Calculated properties

compound; system; theory; dipole moment with the atoms 0.25 Å apart [D]; dipole moment with the atoms 0.3 Å apart [D]; dipole moment with the atoms 0.35 Å apart [D]; dipole moment with the atoms 0.4 Å apart [D]; dipole moment with the atoms 0.45 Å apart [D]; dipole moment with the atoms 0.5 Å apart [D]
isolated neutral P–I diatomic system; lowest electronic state found, positive if the I end is positive; scalar-relativistic r²SCAN; 4.52; 1.84; -2.06; -1.32; -2.42; -2.77